DFT (r2SCAN) run on NaLiH4N2 (Fdd2) (remark: doubtful: the cell and its end members may not have kept one structure) finished: mixing energy relative to NaH2N and LiH2N in the Fddd structure = 13.88 meV/atom
PET-OMAD-S (machine-learned potential) run on monoclinic Na3LiH8N4 (C2, no. 5) (remark: doubtful: the cell and its end members may not have kept one structure) finished: mixing energy relative to NaH2N and LiH2N in the Fddd structure = 10.41 meV/atom